[harmonic transition-state theory on r²SCAN+rVV10//rev-vdW-DF2] CH3CH(CH3)OH* → CH3CH(CH3)O* + H* on Ru(0001) at a TMM precoverage of 2.9 nm⁻², 1.02 nm² cell, tmm: trimethylenemethane (remark: the same calculation in rev-vdW-DF2 missed its lab check on clean surfaces' barriers; may be too fast, as any rise to the separated fragments isn't counted): log10 k_fwd (s⁻¹) at 200 °C = 4.2, log10 k_fwd (s⁻¹) at 300 °C = 5.3, log10 k_fwd (s⁻¹) at 400 °C = 6.2, log10 of the reactive sticking probability at 300 °C, assuming no blocking by the layer = -7.1
[HSE06 on r²SCAN geometries] a-InGaZnO (In:Ga:Zn = 2:3:1), O atom (bonded to 2 Ga and 1 Zn; 2.81 Å from the defect) at interstitial H (charge -1; as a hydroxyl; nearest metals Zn at 2.3 Å, Zn at 2.4 Å, In at 2.6 Å, Ga at 2.6 Å and Ga at 2.7 Å) (remark: such values missed their lab check; a learned potential made the glass; metals trap two of the electrons, and in HSE06 such forms are almost never as stable as charge +1; includes a lasting rearrangement of the glass): ¹⁷O quadrupole coupling C_Q (eQV_zz/h) = 4.63 MHz
[HSE06 ΔSCF on r²SCAN+rVV10 geometries] Si0.5Ge0.5(100)-(2×1) with the dangling bond of every dimer atom saturated by one H, C atom (in C9H17N2Zr; bonded to 3 H and N; one of 4 alike) of the adsorbed product of the step Si-H* + ZrCp(NMe2)3 → Si-Zr(C5H5)(NMe2)2* + HNMe2, at a coverage of 0.82/nm² (remark: not checked against measurements; one random arrangement of the alloy; the product may have lower forms): shift in C 1s binding energy from that of C bonded to 3 H and N in tris(dimethylamido)cyclopentadienylzirconium vapour = -0.36 eV
[HSE06-D3(BJ)//r²SCAN+rVV10] bare Ge(111), with adatoms and rest atoms (2×2), etch step COF2(g) → COF (on 1 Ge) + F (on 1 Ge) (COF2 breaking its C-F bond), supercell cross-section 1.66 nm² (remark: not checked against measurements; other bonds change too): barrier from an intermediate, ΔEa = 0.69 eV, transition-state energy minus the sum of the isolated reactant energies = 0.18 eV, reverse barrier height = 1.64 eV, overall forward barrier (maximum energy rise between any two states in reaction order) = 0.69 eV
[optB86b-vdW on r²SCAN geometries] molybdenum phosphide [P-6m2, No. 187], K diffusion via vacancies, substitutional on the Mo site, paired with a Mo vacancy, chemical potentials limited by the elemental phases or spontaneous vacancy formation, competing compounds neglected (remark: the same calculation in r2SCAN missed its lab check; a structure wasn't relaxed in its final electronic state; an upper bound; diffusion in real samples may be far faster): activation energy for diffusion including vacancy formation in the molybdenum-rich limit = 5.73 eV, activation energy for diffusion including vacancy formation in the phosphorus-rich limit = 4.36 eV
[r2SCAN] S diffusion along the coincidence interface of Mo(110) with Ti-terminated TiN(111), 14:13 coincidence cell, rotation angle 0.8°, TiN strained by 0.2% and -2.7% (remark: this method missed its lab check; an idealized interface): excess energy of S on a substitutional site over the most favorable S configuration there = 0.00 eV, S interstitial(cy) energy relative to the S ground-state configuration there = 0.00 eV
[PBEsol ΔSCF on r²SCAN+rVV10 geometries] bare C54-TiSi2(001), F atom (bonded to Ti of the surface; one of 3 alike) of reacted hexafluorobutadiene (split into C4F3 (on Si and Ti) and 3 × F (on Ti)), coverage 0.64 per nm² (remark: not checked against measurements; the thin slab distorts; the surface is metastable, as it has a lower form; other products may be lower): ΔEB(F 1s) + Φ(adsorbate-free surface), relative to the average over 6 F bonded to C in gaseous C4F6 = -6.94 eV
[harmonic transition-state theory on rev-vdW-DF2] reaction Mo(PhEt)2* → Mo(cyclo[C(CHCH3)CHCHCHCHCH])(PhEt)* + H* on Mo(321) precovered with 7.8 O per nm², 1.67 nm² cell, PhEt: ethylbenzene (remark: this method missed its lab check on clean surfaces' barriers; a pose with a barely broken bond is lower; an adsorbate's ring lies on the surface, and has nearly left its metal; an adsorbed state may be short-lived; may be too fast, as any rise to the separated fragments isn't counted): log10 k_fwd (s⁻¹) at 200 °C = 7.9, log10 k_fwd (s⁻¹) at 300 °C = 8.7, log10 k_fwd (s⁻¹) at 400 °C = 9.2
[r²SCAN+rVV10//rev-vdW-DF2] OH(ad) on a Rh(111) slab preloaded with 1.9 C5H4Et groups per nm², cell cross-section 1.57 nm^2 (remark: the same calculation in rev-vdW-DF2 missed its lab check on clean surfaces; the slab's lower magnetic state isn't used): ΔEf [H2O(g)/H2(g) reference] = -0.16 eV
[rev-vdW-DF2//r²SCAN+rVV10] bulk Ga2O3 [C2/m], etch reaction 1/2 Ga2O3(s) + 3 HCl(g) + PEt3(g) → GaCl3(PEt3)(g) + 1.5 H2O(g) (remark: only r2SCAN+rVV10 has a lab check's verdict): overall reaction energy per atom removed = -1.81 eV
[PBEsol] IrAl (CsCl prototype), Σ3 (112)[1-10] symmetric tilt grain boundary, Sn on Ir site, areal solute density 1/0.88 nm⁻² (remark: not checked against measurements): energy of the solute at its most stable segregation site minus that on a substitutional site in bulk IrAl = -1.48 eV
[r2SCAN] cubic indium(III) oxide, complex of Mg incorporated on the In sublattice and Mo incorporated on the In sublattice, minimum-energy configuration at every charge state (remark: the supercell may bias an open shell's anisotropy; not checked against measurements): lowest of the three principal elastic dipole components, charge +1, Fermi level pinned to the VBM (positive = lattice dilation) = -9.6 eV, intermediate principal value of the elastic dipole tensor (positive = expansive) for charge state +1, Fermi level at the VBM = -8.6 eV, largest principal value of the elastic dipole tensor in charge state +1 with the Fermi level at the VBM (positive for lattice expansion) = -6.5 eV
[LAK on r²SCAN geometries] a-InGaZnO (In:Ga:Zn = 2:1:2), O atom (bonded to 1 In, 1 Ga and 2 Zn; 3.94 Å from the defect) at two interstitial H from a split H2 (charge 0; as one H on metal and a hydroxyl; the metals nearest to either H are Zn at 1.6 Å, In at 2.7 Å, In at 2.8 Å, Zn at 2.8 Å and In at 3.1 Å) (remark: such values missed their lab check; a learned potential made the glass; the sign means little, as η is near 1): ¹⁷O quadrupole coupling C_Q (eQV_zz/h) = 2.68 MHz
[RPBE on rescaled r²SCAN geometries] an extra O atom in amorphous Ni50Zr50, in one cell, at the highest saddle of the easiest endless path, with nearby atoms Ni 1.99, Zr 2.08, Zr 2.21, Zr 2.46, Zr 2.50 Å away, without zero-point energy (remark: not checked against measurements; a site's energy may be too low, if the glass itself settled; a most stable site has a host atom moved to another place, and a lower one may have been missed; for H in metallic glasses such barriers are mostly above the measured ones; a learned potential made the glass): activation energy for diffusion = 1.56 eV
[r2SCAN] amorphous In-Ga-Zn oxide (In:Ga:Zn = 3:2:1), O atom (bonded to 2 In, 1 Ga and 1 Zn; 2.56 Å from the defect) at an O vacancy (charge +2; the missing O was bonded to 2 In and 1 Ga; nearest metals Ga at 2.3 Å, In at 2.5 Å, In at 2.6 Å, Zn at 2.9 Å and In at 3.1 Å) (remark: such values missed their lab check; a learned potential made the glass): ¹⁷O quadrupole coupling C_Q (eQV_zz/h) = -1.65 MHz, asymmetry ηQ of the quadrupole coupling tensor = 0.44
[HSE06 ΔSCF on r²SCAN+rVV10 geometries] (101) face of alpha-cristobalite SiO2 carrying 4.9 hydroxyls per square nanometre as single silanols, C atom (in C13H17O4Zr; bonded to H, 2 C and Zr; C-C 1.49 to 1.53 Å, C-Zr 2.30 Å) of the adsorbed product of the step O-Zr(MeCp)2(OMe)* + O3 → O-Zr(MeCp)(OMe)(MeCpO3)* (earlier: Zr(MeCp)2Me(OMe) binds at O-H and loses Me as CH4), at a coverage of 0.61/nm² (remark: its lab check passed, but had no case like this; the product may have lower forms): C 1s binding energy (referenced to the vacuum level of the adsorbate-free surface, calibrated to one measured line) = 289.71 eV
[HSE06] zinc-blende ZnS [F-43m], interstitial Ge, in the lowest form on its migration path (remark: a rival form or path lies close; not checked against measurements): relaxation volume ΔV_rel of the 0 charge state = 32.1 Å3
[HSE06 ΔSCF on r²SCAN+rVV10 geometries] pristine α-Al2O3(1-102), Si atom (bonded to 3 C and Cl) of intact adsorbed SiMe3Cl, at a coverage of 0.82/nm² (remark: not checked against measurements; at best metastable, as a reacted form is lower): Si 2p3/2 XPS chemical shift vs. Si bonded to 3 C and one Cl in gas-phase TMCS = 0.03 eV
[ωB97M-V/C-PCM//B3LYP-D4] the aqueous cleavage of the Si-O bond of Si(CH3)2-O in the ring Si(CH3)2O(SiH2O)2 (a cluster model of a low-k organosilicate) by H3PO4, 3 further explicit waters, etchant at 1 mol/L, an alternative to the lowest path found, associative path (remark: this method missed its lab check): Gibbs free energy barrier at 25 °C (largest rise from the reactants or any preceding minimum) = 115.1 kJ/mol
[HISS] missing aluminum atom near the interface of Al0.5Ga0.5N coherently grown on GaN(0001), d = 3.5 Å into Al0.5Ga0.5N from interface 2, (000-1) N-face of GaN abutting Al0.5Ga0.5N, NN: 4 N (remark: one site in one model; the defect moves or rebonds away from this site; not converged with the cell's size; a broken-symmetry spin state; the same calculation in HSE06 missed its lab check): Hubbard U of the defect level, U_eff, with q = +2 as the middle charge state = -0.92 eV
[r²SCAN-D4/SMD//B3LYP-D4] the aqueous cleavage of the Ge-O bond of Ge(OGeH3)2(OH)-OGeH3 (a cluster model of GeO2) by F⁻, 3 further explicit waters, etchant at 1 mol/L, associative path (remark: this method missed its lab check): reactant-complex free energy at 25 °C, referenced to the free reactants = 15.9 kJ/mol, Gibbs free energy change at 25 °C from the separated reactants to transition state 1 (Ge-F bond-forming step) = 27.8 kJ/mol, ΔG(INT1, adduct) at 25 °C relative to separated reactants = 8.6 kJ/mol, G_rel of the 2nd TS (2 H transfers, T = 25 °C, zero at isolated reactants) = 55.3 kJ/mol, ΔG(IM2) relative to isolated reactants (adduct, T = 25 °C) = 62.7 kJ/mol, G(INT3, adduct) − G(separated reactants) at 25 °C = 62.9 kJ/mol
[DD-r²SCAN] baddeleyite-type hafnia, complex of Al incorporated on the Hf sublattice and Si incorporated on the Hf sublattice, minimum-energy configuration at every charge state (remark: not checked against measurements): relaxation volume of the defect with charge -1, electron chemical potential at the VBM = -3.5 Å3, relaxation volume in charge state -1 with the Fermi level at the conduction band minimum = -4.8 Å3, rate of change of the formation energy with equibiaxial tensile strain in (001), charge -1, Fermi level at the top of the valence band = 320 meV/%, ∂E_form/∂ε for [100] uniaxial loading with free lateral relaxation, tensile strain positive, charge -1, Fermi energy at the VBM = 63 meV/%
[r²SCAN+rVV10 on rescaled rev-vdW-DF2 geometries] inward diffusion of P at the Ni/Si-terminated NiSi(111) surface, axes b < a < c, 1.3 P atoms/nm², from its most stable site up to 2.15 Å deep to that 2.15 to 4.3 Å deep (remark: not checked against measurements; metastable, as a structure with a displaced host atom lies over 1 eV lower; the saddle leads to a state with a displaced host atom; not the effective barrier, as the route passes a lower minimum that would trap the atom): transition-state energy relative to the initial state, excluding zero-point energy = 1.22 eV
[HSE06 on r²SCAN geometries] silicon carbide [F-43m, No. 216], Ti_Si at the Si core of the 90° Shockley partial dislocation, Burgers vector 1/6⟨112⟩, line along ⟨110⟩, glide plane (111), core structure: glide set, with the double-period reconstruction, one defect per 12.3 Å of line (remark: the same calculation in r2SCAN missed its lab check in Si): defect–dislocation binding energy for q = 0, positive for attraction = 0.82 eV
[HSE06 on r²SCAN geometries] GaAs:Sn (F-43m, [Sn] = 1.4×10²¹ cm⁻³, 6.25% of the As sublattice), periodic charge-neutral doping, pristine r2SCAN lattice constants, SOC not included (remark: this method missed its lab check): shift of the absorption edge to higher energy = 0.385 eV
[r2SCAN] Si solute in the Σ19 (331)/[1-10] symmetrical tilt grain boundary of fcc Cu, Cu substitutional site, 1.8 Å off the boundary plane, 1 solute/1.11 nm² (remark: this method missed its lab check): energy change on moving the solute from a substitutional site in bulk Cu to the segregation site = -0.15 eV
[DD-PBE0] substitutional Cl on the O site in amorphous Ga-Zn-O (Ga:Zn = 1:5), at an O site with original bond lengths of 1.80 and 1.82 Å (Ga–O) and 1.96 Å (Zn–O), EF at the CBM, relative to ½Cl2 and ½O2 (remark: a learned potential made the glass; not checked against measurements; one site in one model; includes a lasting rearrangement of the glass): ΔEf (charge +1) = 2.26 eV
[HSE06] O dangling bond (backed by one Si) with added CH3 near the interface of SiO2 on Si(001) (model 2), 3.8 Å deep in a-SiO2, measured from interface 2 (remark: one site in one model): net spin magnetic moment in charge state 0 = 0.00 μB
[r2SCAN] Ni2Si [Pnma], Ga migration by the vacancy mechanism, on Ni's site, paired with a vacancy of Ni, axes b < a < c (remark: this method missed its lab check): activation energy for diffusion with a frozen-in vacancy concentration = 1.00 eV
[PBEsol on r²SCAN geometries] RuSi [Pm-3m], Ir migration by the vacancy mechanism, on Si's site, paired with a vacancy of Si, rich limits set by the pure elements or spontaneous vacancies, ignoring other compounds (remark: the same calculation in r2SCAN missed its lab check; an upper bound; diffusion in real samples may be far faster): activation energy for diffusion including vacancy formation in the ruthenium-rich limit = 1.72 eV, activation energy for diffusion including vacancy formation in the silicon-rich limit = 2.64 eV
[r²SCAN on r²SCAN+rVV10 geometries] bare Si(100), with buckled dimers (p(2×2)), surface Si atom (bonded to 3 Si, and to Cl of the adsorbate; 0.4 Å below the adsorbate-free surface's top heavy atom) beside reacted MoO2Cl2 (split into ClMoO2 (on Si) and Cl (on Si)), coverage 0.85 per nm² (remark: other products may be lower): ground-state QTAIM charge of Si = 0.55 e, atoms-in-molecules (AIM) charge on Si with the core vacancy present and its charge counted = -0.59 e
[r²SCAN+rVV10] a bilayer of MoSSe (Se-Mo-S from the bottom) on MoSSe (S-Mo-Se from the bottom) with its upper layer shifted 1/6 of the cell's long diagonal from AbA AbA stacking, at -2% biaxial strain, sites lettered from the bottom, anions in capitals, AbA BcB is at 1/3 (remark: not checked against measurements): stacking energy relative to AbA BcB = 36.43 meV per unit cell, interlayer distance between facing atomic planes = 3.644 Å, electrostatic potential difference (vacuum above minus vacuum below) = -4.7 mV